Computed values

Compound, Method, Remark, "Shortest I-Nb distance (adsorbate I, surface Nb) [Å]", Silicon–hydrogen bond length in the adsorbate [Å], Silicon–iodine bond length in the adsorbate [Å]
SiH3I adsorbed on Si-terminated NbSi2(10-12), rev-vdW-DF2, "some starts fell apart, so it may be short-lived", 3.10, 1.49, 2.51